| formula | symmetry | case | method | median photon energy of the optical transitions [eV] |
|---|---|---|---|---|
| Cs2AuRhF6 | Fm-3m | cell parameters taken from Cs2AgRhF6 | DFT (r2SCAN) | 5.699 |
| MgZnGa4O8 | Amm2 | - | DFT (r2SCAN) | 10.30 |